Calculated properties

compound & space group & case & method & surface formation energy [J/m^2] \\
\hline
(101) Ca$_4$La$_2$As$_3$O$_2$ surface & I4/mmm & 4.4 Å film & GGA-PBEsol & 0.78 \\